Calculated properties

Q: What does r2SCAN+DMFT at 600 K with a fixed double counting, paramagnetic give for titanium platinum silicide (TiPtSi) in Pnma, no. 62?
A: The band gap of the paramagnetic state from DMFT is 0.0 eV, the DFT+DMFT mass enhancement factor is 1.20, the Sommerfeld coefficient γ per formula unit from DMFT is 1.1 mJ/(mol K²), the largest instantaneous local magnetic moment along one axis from DMFT is 1.61 μ_B and the largest long-lived local moment along one axis in paramagnetic DMFT is 0.10 μ_B.

Q: What does PBEsol+DMFT at 600 K with a fixed double counting, paramagnetic give for Fe9ZnGe2 in P-3m1 (double counting: fixed, bands: pbesol, kelvin: 600)?
A: The band gap of the paramagnetic state from DMFT is 0.0 eV, the largest long-lived local moment along one axis in paramagnetic DMFT is 2.40 μ_B and the largest instantaneous local magnetic moment along one axis from DMFT is 2.65 μ_B.